Formula; Space group; System; Functional; Formation energy E_f [eV]
fluorite-type CoSi₂; Fm3̄m; neutral Co-on-Si antisite defect, Si-rich case, periodic cell with 24 atoms; DFT-LDA; 2.9